With DFT (LDA), we obtain for ordered Mg₀.₅Zn₀.₅Se (112̄0) (space group P3m1, No. 156) (film 4.1 angstroms in thickness) an electron affinity of 3.63 eV.

With optB88-vdW, we obtain for AgBaAs (112̄0) (space group P6₃/mmc, No. 194) (film 4.5 angstroms in thickness) an electron affinity of 2.84 eV.

Calculations on Ti₂ThO₆ (010) (space group C2/m, No. 12) (film 3.8 angstroms in thickness) with DFT (r2SCAN) yield an electron affinity of 3.44 eV.

Calculations on tetragonal double perovskite GaSr₂SbO₆ (100) (film 8.3 angstroms in thickness) with DFT (r2SCAN) yield an electron affinity of 4.49 eV.

Calculations on a 2D sheet of WSSe (space group P3̄m1, No. 164) (2-layer) with HSE06@PBE yield an electron affinity of 3.96 eV.

Calculations on a 2D sheet of BiSbSe₃ (space group C2/m, No. 12) (1 ML) with PBE+D3(BJ) yield an electron affinity of 4.81 eV.

Calculations on a 2D sheet of ordered W₀.₅Mo₀.₅Se₂ (space group Pmmn, No. 59) (1 ML) with PBE+D3(BJ) yield an electron affinity of 3.65 eV.

With DFT (LDA), we obtain for ordered Hf₀.₅Zr₀.₅O₂ (110) (space group I4₁/a, No. 88) (film 5.4 angstroms in thickness) an electron affinity of 2.70 eV.

With AM05, we obtain for the (11-20) surface of Cd2SSe (space group P3m1) (8.4 Å film) an electron affinity of 4.11 eV.

With HSE06@PBE, we obtain for a 2D sheet of beta-GaSe (space group P6₃/mmc, No. 194) (4-layer) an electron affinity of 3.77 eV. In experiments on GaSe (phase not stated), the electron affinity is 3.35 eV.

With DFT (LDA), we obtain for Mo₃KS₃ (0001) (space group P6₃/m, No. 176) (film 8.8 angstroms in thickness) an electron affinity of 4.50 eV.

With LDA+SOC, we obtain for a 2D sheet of 1T-HfSe₂ (space group P3̄m1, No. 164) (2-layer) an electron affinity of 5.29 eV.

Calculations on rhombohedral GeTe (112̄0) (film 10.4 angstroms in thickness) with DFT-PBEsol yield an electron affinity of 4.26 eV. Measurements on GeTe (R3m) find an electron affinity of 4.2 eV (2e+20 carriers per cm³, from Al-Al2O3-GeTe junction, tunnelling).

With DFT (LDA), we obtain for the (11-20) surface of Al2PAs (space group R3m) (9.9 Å film) an electron affinity of 4.72 eV.

Calculations on ordered Ga₀.₂Al₀.₈P (100) (space group I4̄m2, No. 119) (film 5.8 angstroms in thickness) with BLYP+D3 yield an electron affinity of 4.58 eV.

With DFT-PBEsol, we obtain for the (110) surface of Sr2HfSiO6 (space group Fm-3m) (5.5 Å film) an electron affinity of 3.21 eV.

Calculations on a (110)-cut slab of BaCl₂ (roughly 10 Å in thickness, outermost Ba sites occupied by Ca) with DFT-PBE yield an electron affinity of 2.18 eV.

With DFT (r2SCAN), we obtain for NbGaO₄ (001) (space group C2/m, No. 12) (film 6.3 angstroms in thickness) an electron affinity of 2.97 eV.

With DFT-PBEsol, we obtain for HgCd₂SSe₂ (100) (space group Imm2, No. 44) (film 8.5 angstroms in thickness) an electron affinity of 4.56 eV.

With DFT (r2SCAN), we obtain for a 2D sheet of InTe (space group P6₃/mmc, No. 194) (1 ML) an electron affinity of 3.72 eV.

With DFT-PBE, we obtain for ordered Cd₀.₅Hg₀.₅Te (112̄0) (space group R3m, No. 160) (film 4.7 angstroms in thickness) an electron affinity of 3.66 eV.

Calculations on ordered Ga₀.₅Al₀.₅N (112̄0) (space group P3m1, No. 156) (film 6.3 angstroms in thickness) with PBE0@PBE yield an electron affinity of 2.97 eV.

With PBEsol+D3, we obtain for a (101̄0)-cut slab of AlAs (roughly 14 Å in thickness, outermost As sites occupied by P) an electron affinity of 3.99 eV.

Calculations on a 2D sheet of 1T-SnSe₂ (1 ML) with PBE0@PBE yield an electron affinity of 4.73 eV. As measured, SnSe2 (P-3m1) has an electron affinity of 5.18 eV (n-type).